* methylated a-SiO₂ representing SiOCH, with surface densities of 2.8 nm⁻² for Si-CH₃ and 1.4 nm⁻² for OH, TiI4 adsorbed on a full inhibitor layer of (dimethylamino)trimethylsilane (bound by SiMe3(NMe2) + H* → SiC3H9* + C2H7N; 0.7 per nm²), surface cell area 1.45 nm²: HSE06-D3(BJ)//r²SCAN+rVV10 (remark: not checked against measurements; one patch of a glass that a learned potential made; the slab may have a lower form) molecular adsorption energy (negative if bound) -0.96 eV